DFT results

| Compound | System | Functional | Total Hirshfeld charge of the reactant 1 fragment [e] | Magnitude of the net spin population on the first reactant's atoms |
|---|---|---|---|---|
| encounter complex for gas-phase formation of Ru(N(CH3)2)Cl3 and SiH3Cl from RuCl4 and SiH3N(CH3)2 by ligand exchange | singlet state | ωB97X-D3(BJ) | -0.11 | 0.00 |